CsCl-type RbI (space group Pm-3m), -1% biaxial strain in the (001) plane
functional: DFT-PBE
E(ε) − E(0): 0.827 meV atom⁻¹
average in-plane stress (tensile positive): -0.295 GPa

NiIn4 (space group Ccce), +1% biaxial strain in the (001) plane
functional: SevenNet-l3i5 (machine-learned potential)
E(ε) − E(0): 1.009 meV atom⁻¹
average in-plane stress (tensile positive): 0.689 GPa

monoclinic SnZnS2 (space group Pm), uniaxial [100] strain of +1%
functional: rVV10
E(ε) − E(0): 0.139 meV atom⁻¹
axial stress under uniaxial loading (tensile positive): 0.170 GPa

tetragonal Ba2ZrTiO6 (space group P4/mmm), uniaxial [001] strain of +1.6%
functional: PET-OMAD-S (machine-learned potential)
E(ε) − E(0): 2.637 meV atom⁻¹
axial stress under uniaxial loading (tensile positive): 3.825 GPa

monoclinic Cd3Hg3SeTe5 (space group Cm), under uniaxial strain of +2% in the [100] direction, other dimensions fixed
functional: Stillinger-Weber (force field)
E(ε) − E(0): 2.791 meV atom⁻¹
axial stress under uniaxial loading (tensile positive): 1.344 GPa

rhombohedral In4NPAs2 (space group R3m), uniaxial [0001] strain of -3%
functional: GFN1-xTB (tight binding)
E(ε) − E(0): 4.339 meV atom⁻¹
axial stress under uniaxial loading (tensile positive): -1.939 GPa

monoclinic Ga6P2As3Sb (space group Cm), [100]–[010] shear strain: +6.75%
functional: DFT-PBEsol
E(ε) − E(0): 11.69 meV atom⁻¹
shear stress τ: 2.424 GPa

orthorhombic In3GaSbAs3 (space group Pmm2), under biaxial strain of +1% in the (001) plane
functional: DFT-PBEsol
E(ε) − E(0): 1.260 meV atom⁻¹
average in-plane stress (tensile positive): 0.726 GPa

Al4PAs2Sb (space group Pm), -2.25% biaxial strain in the (010) plane
functional: GFN1-xTB (tight binding)
E(ε) − E(0): 7.440 meV atom⁻¹
average in-plane stress (tensile positive): -2.077 GPa

rock-salt scandium(III) nitride, under biaxial strain of +3% in the (001) plane
functional: PET-OMat-S (machine-learned potential)
E(ε) − E(0): 24.27 meV atom⁻¹
average in-plane stress (tensile positive): 10.48 GPa

orthorhombic CdHgS2 (space group Pmm2), under biaxial strain of -3% in the (100) plane
functional: Stillinger-Weber (force field)
E(ε) − E(0): 17.50 meV atom⁻¹
average in-plane stress (tensile positive): -3.814 GPa

Fe2CoPd (space group P4/mmm), +3% shear strain between [100] and [001]
functional: EAM (force field)
E(ε) − E(0): 2.918 meV atom⁻¹
shear stress τ: 2.498 GPa

wurtzite SiGe (space group P63mc), under biaxial strain of -1.2% in the (11-20) plane
functional: Tersoff (force field)
E(ε) − E(0): 3.669 meV atom⁻¹
average in-plane stress (tensile positive): -2.333 GPa

monoclinic HfTi6N7 (space group C2/m), uniaxial [001] strain of -2.4%
functional: GFN1-xTB (tight binding)
E(ε) − E(0): 4.490 meV atom⁻¹
axial stress under uniaxial loading (tensile positive): -6.755 GPa

orthorhombic Ta2VC3 (space group Immm), (001) in-plane biaxial strain of +2.4%, no out-of-plane cell relaxation
functional: MACE-MPA-0 (machine-learned potential)
E(ε) − E(0): 27.74 meV atom⁻¹
average in-plane stress (tensile positive): 16.48 GPa

AlB2-type yttrium diboride, under biaxial strain of -1% in the (0001) plane
functional: PET-MAD-S 1.6 (machine-learned potential)
E(ε) − E(0): 2.630 meV atom⁻¹
average in-plane stress (tensile positive): -3.475 GPa